Computed values

compound & symmetry & theory & volume per atom [Å^3/atom] \\
\hline
CrFeCuO₄ & Imma & r²SCAN+U & 10.4 \\